Simulation summary

We ran PBE+D3(BJ) on WHfS2Se2 (P3m1) and found that its ΔEf is -0.96 eV per atom.

We ran DFT (LDA) on TaN (P-62m) and found that its ΔEf is -1.54 eV per atom. As measured, TaN (B35 type, P6/mmm) has a formation enthalpy of -59 kcal/mol (298 K).

When RuHfSn2O6 (C2/m) is calculated with SevenNet-l3i5 (machine-learned potential), the ΔEf is -1.69 eV per atom.

We ran MACE-MPA-0 (machine-learned potential) on ScBi2AlO6 (R3) (remark: doubtful: it relaxed to a cell whose proportions differ from the given one's by over 8%) and found that its ΔEf is -2.31 eV per atom.

We ran PET-MAD-S 1.6 (machine-learned potential) on Ga2InB2N5 (I-4m2) and found that its ΔEf is -0.40 eV per atom.

We ran WC on VAuOSe (Pmm2) (remark: doubtful: it includes the strain energy of another functional's geometry) and found that its ΔEf is -0.65 eV per atom.

When LiNiVO4 (Imma) is calculated with PBE+U, the ΔEf is -2.12 eV per atom.

We ran PBE+D3(BJ) on W3VS7Se (P3m1) and found that its ΔEf is -0.91 eV per atom.